First-principles data

## adsorbed Si atom on Ca-terminated CaSi(010) (CrB type), most stable termination, unreconstructed
r2SCAN + transition-state theory with r2SCAN vibrations results
remark: this method missed its lab check on pure metals' adatoms; uses lower magnetic states in which it wasn't relaxed
lg D_defect (D in cm²/s, 300 °C, along [001]): -14.4
decimal logarithm of the thickness-weighted surface mass diffusivity δD in cm³/s at 100 °C, [001] direction, in the stoichiometric crystal: -34.8
decimal logarithm of the thickness-weighted surface mass diffusivity δD in cm³/s at 300 °C, [001] direction, in the stoichiometric crystal: -25.7
decimal logarithm of the thickness-weighted surface mass diffusivity δD in cm³/s at 400 °C, [001] direction, in the stoichiometric crystal: -23.1

## zinc-blende GaSb [F-43m], 300 K, relaxation-time approximation
PBEsol (partly with r2SCAN force constants) + Boltzmann transport (3- and 4-phonon and isotope scattering) results
remark: the host's gap nearly or wholly closes in this functional
cut-off frequency below which phonon modes account for 10% of the lattice heat conduction: 0.40 THz
cut-off frequency below which phonon modes account for 50% of the lattice heat conduction: 1.1 THz
cut-off frequency below which phonon modes account for 90% of the lattice heat conduction: 2.2 THz

## the intermediate in the aqueous cleavage of the Si-Si bond of Si(OH)3-SiH3 (a cluster model of silicon) by HF with HCl, 3 further explicit waters, etchant at 1 mol/L, its parts already together, associative path; at this point: adduct
B3LYP-D4/C-PCM results
Si–Si distance to the leaving group: 2.355 Å
new-bond length d(Si–F): 1.764 Å
∠(new bond, bond to LG): 87 deg

## SiH2Br2 adsorbed on Mo(110)
optB88-vdW//rev-vdW-DF2 results
remark: the same calculation in rev-vdW-DF2 missed its lab check on binding energies; some starts fell apart, so it may be short-lived
adsorption Gibbs free energy ΔG_ads(T, p) at T = 200 °C and p = 10 Pa, harmonic approximation: -1.34 eV
adsorption Gibbs free energy ΔG_ads(T, p) at T = 300 °C and p = 10 Pa, harmonic approximation: -1.08 eV
adsorption Gibbs free energy ΔG_ads(T, p) at T = 400 °C and p = 10 Pa, harmonic approximation: -0.82 eV